Calculated properties

Crystal & Symmetry & Case & Method & Remark & WF [eV] \\
\hline
(110) Sc2Ta2GaAs surface & F222 & 9.1 Å thick layer & DFT-PBE & - & 3.72 \\
(100) LaPd2Sb2 surface & P4/nmm & 9.3 Å thick layer & DFT (LDA) & - & 4.40 \\
PtCu4 & - & (001) film, approximately 13 Å thick, {110} in cubic notation & DFT-PBE & - & 4.30 \\
TaNiSi & F-43m & (110) surface, 7.9 Å film & WC & doubtful & 4.63 \\